Calculated properties

[r2SCAN+rVV10] Bi₃AsS₆ (space group P2₁/m, no. 11): average QTAIM atomic volume of Bi = 22.4 Å³, average QTAIM atomic volume of As = 19.6 Å³, average QTAIM atomic volume of S = 28.4 Å³
[r2SCAN] LaIr5P2 (space group Immm): 3p-projected electron count per P site in the occupied bands = 3.4, mean energy of the filled phosphorus 3p states measured from the Fermi level = -6.04 eV
[r2SCAN] CaMg₁₂ (space group I4/mmm, no. 139): imaginary part of the dielectric constant due to interband transitions at 0.5 eV = 162, imaginary part of the dielectric constant due to interband transitions at 0.75 eV = 65, imaginary part of the dielectric constant due to interband transitions at 1 eV = 57, imaginary part of the dielectric constant due to interband transitions at 1.25 eV = 48, imaginary part of the dielectric constant due to interband transitions at 1.5 eV = 29, imaginary part of the dielectric constant due to interband transitions at 2 eV = 12
[r2SCAN] Ni2Pt4Cu3 (space group C2/m): shear modulus μ = 72.9 GPa, elastic modulus (E) = 196 GPa, Poisson coefficient = 0.35, D_calc = 15.3 g/cc, modulus of hydrostatic compression = 211 GPa, A_U = 1.0
[r2SCAN] LaNiRhGa₂ (space group P4/nmm, no. 129): 4d-projected electron count per Rh site in the occupied bands = 8.4, mean energy of the filled rhodium 4d states measured from the Fermi level = -2.46 eV, 4s-projected electron count per Ga site in the occupied bands = 1.2, mean energy of the filled gallium 4s states measured from the Fermi level = -6.80 eV, 4p-projected electron count per Ga site in the occupied bands = 2.1, mean energy of the filled gallium 4p states measured from the Fermi level = -2.86 eV
[r2SCAN] MgIr₂Al (space group Fm3̄m, no. 225) (remark: metallic, and in good metals electrons carry most of the heat): B/G = 1.72, longitudinal sound velocity = 5.33 km/s, S-wave velocity V_S = 3.05 km/s, mean sound velocity v_m = 3.39 km/s, Debye temperature θ_D = 420 K, κ_min = 1.1 W/(m·K)
[r2SCAN] Ba5Au4In (space group P4/mmm) (remark: metallic, and in good metals electrons carry most of the heat): B/G = 2.24, longitudinal sound velocity = 2.58 km/s, S-wave velocity V_S = 1.36 km/s, mean sound velocity v_m = 1.52 km/s, Debye temperature θ_D = 141 K, κ_min = 0.29 W/(m·K)
[r2SCAN] La₄Ir₂Zn (space group Cm, no. 8): elastic stiffness constant C11 = 57.1 GPa, elastic stiffness constant C12 = 44.7 GPa, elastic stiffness constant C13 = 33.3 GPa, elastic stiffness constant C22 = 76.6 GPa, elastic stiffness constant C23 = 42.9 GPa, elastic stiffness constant C33 = 71.7 GPa
[r2SCAN] La₅MgIr₃O₁₆ (space group P1̄, no. 2): elastic stiffness constant C45 = 3.9 GPa, elastic stiffness constant C46 = -0.9 GPa, elastic stiffness constant C56 = 3.9 GPa
[r2SCAN] Ni2CuAuZn4 (space group R-3m): density of states at the Fermi energy including spin-orbit interaction = 0.37 per eV per atom
[r2SCAN] ZnZrTe₂ (space group Amm2, no. 38): calculated electronic band gap = 0.0 eV
[r2SCAN] La₂ScAl₂ (space group P4/mbm, no. 127): color coordinate L* = 78, CIELAB a* (+ red, − green) = -3, CIE 1976 b* coordinate = 1, CIELAB chroma C* = 3